- Zr3Si [P42/n], dilute Sn solute: r2SCAN heat of solution of Sn on Si's site -1.40 eV, heat of solution of Sn on Si's site at saturation 0.41 eV, change of volume by one atom of Sn on Si's site 11.1 Å³, binding energy of Sn on Si's site with a vacancy 0.00 eV